Calculated properties

Task: estimate the r2SCAN result for a free-standing 1.26 nm diameter [100] nanowire of WSi2 (I4/mmm) (30 atoms per repeat, as W10Si20) (remark: another spin state competes).
Answer: density of states at the Fermi level 0.462 states/(eV atom)

Q: What does PBEsol give for randomly distributed O interstitials in Al3Ni2 (P-3m1) (defect-to-lattice-site ratio 12.0:100, DFT site search used to set the initial position) (remark: the interstitials may not be on their most stable site; many interstitials left their starting site; not fully relaxed)?
A: The density of states at the Fermi level is 0.26 states/(eV atom).

Q: What does RPBE on rescaled r2SCAN geometries give for a self-supporting film (orientation (100), thickness 1.1 nm) of Mo (Im-3m) (7-atomic-layer slab, ordered Cl adsorption on the top side at a coverage of 10.1 × 10¹⁴ atoms/cm²)?
A: The N(E_F) per atom of the conductor is 0.898 states/(eV atom).

Task: estimate the r2SCAN result for a self-supporting film (orientation (111), thickness 1.89 nm) of Al3Sc (Pm-3m) (8-atomic-layer slab, ordered O adsorption on the top side at a coverage of 3.5 × 10¹⁴ atoms/cm²).
Answer: N(E_F) per atom of the conductor 0.322 states/(eV atom)

Task: estimate the r2SCAN result for a free-standing 1.07 nm thick (100) film of Cu (Fm-3m) (6 atomic layers, with 7.8 O atoms/nm² adsorbed in an ordered layer on the top face).
Answer: N(E_F) per atom of the conductor 0.300 states/(eV atom)

Task: estimate the r2SCAN result for a free-standing [001] nanowire (d = 0.48 nm) of Mo2N (I4_1/amd) (Mo8N4 per period, 12 atoms in total) (remark: magnetic here, unlike the bulk, perhaps spuriously).
Answer: density of states at the Fermi level 0.387 states/(eV atom)

Task: estimate the r2SCAN on PBEsol geometries result for randomly distributed Si vacancies in Mo3Si (Pm-3n) (Si-site fraction 12%, overall site fraction 3.1/100).
Answer: density of states at the Fermi level 0.47 states/(eV atom)

Task: estimate the LDA on PBEsol geometries result for randomly distributed O interstitials in Si2Ti (Cmcm) (concentration of 12.1 per 100 host sites) (remark: a cell changed shape, which a film might not allow).
Answer: density of states at the Fermi level 0.41 states/(eV atom)